Computed values

## bare GaAs(110), surface As atom (bonded to 3 Ga, and to Hf of the adsorbate; 0.3 Å below the adsorbate-free surface's top heavy atom; one of 2 alike) beside the adsorbed product of the step Hf(NMe2)4 → Hf(NMe2)3* + NMe2*, coverage 0.74 per nm²
PBEsol ΔSCF on r2SCAN+rVV10 geometries results
remark: its lab check passed, but had no case like this; its calibration, in a metal, may not carry over; the product may have lower forms
core-level As 3d5/2 binding energy (from the vacuum level of the adsorbate-free surface, calibrated to one measured line): 45.72 eV